| crystal | system | theory | remark | result |
|---|---|---|---|---|
| am-Ga2O3 | O atom (bonded to 3 Ga; 3.22 Å from the defect) at an O vacancy (charge +2; the missing O was bonded to 3 Ga; nearest metals Ga at 1.9 Å, Ga at 2.0 Å, Ga at 2.1 Å, Ga at 2.7 Å and Ga at 2.9 Å) | HSE06 on r²SCAN geometries | such values missed their lab check; a learned potential made the glass; the sign means little, as η is near 1 | ¹⁷O NMR quadrupolar coupling parameter C_Q 4.95 MHz |
| O2 interstitial in amorphous Ga-Zn oxide with a cation ratio of Ga:Zn = 5:1 | site beside a cavity, triplet O2 when q = 0, no metal–O bond at either end | DD-PBE0 | a learned potential made the glass; not checked against measurements, and a related check on crystals missed; one site in one model | effective correlation energy U 0.42 eV |
| non-crystalline In–Ga–Zn oxide with [In]:[Ga]:[Zn] = 1:4:1 | O atom (bonded to 2 In and 1 Ga; 3.02 Å from the defect) at interstitial H (charge -1; as H on metal; nearest metals In at 1.9 Å, In at 2.0 Å, Zn at 2.8 Å, In at 2.9 Å and Ga at 3.2 Å) | DFT (r2SCAN) | not checked against measurements; a learned potential made the glass; usually not the lowest form at this charge; without the cell's charged background, about 0.2 eV higher per unit of positive charge; with the core hole its sign may differ | O 1s XPS binding energy shift (initial-state approximation) referenced to the mean of all O sites in the defect-free film -0.54 eV; initial-state O 1s core-level binding energy shift relative to the same atom in the defect-free structure -0.01 eV |
| Si-terminated fluorite CoSi2(111) / 3 atomic planes of Ta-terminated rock-salt TaN(111) / Si-terminated fluorite CoSi2(111) junction | bottom-to-top order, 9:13:9 commensurate interface supercell (surface cells per layer), max. strain 0.4%, layer-to-layer twist of close-packed rows 14°, then 14°, top and bottom electrodes aligned | DFT (r2SCAN) | an idealized interface | vertical distance between the facing atomic planes of TaN and the CoSi2 below it 2.04 Å; minimum Si–N separation across the lower CoSi2/TaN interface 3.29 Å; minimum Si–Ta separation across the lower CoSi2/TaN interface 2.48 Å; minimum Co–N separation across the lower CoSi2/TaN interface 3.51 Å; minimum Co–Ta separation across the lower CoSi2/TaN interface 2.77 Å |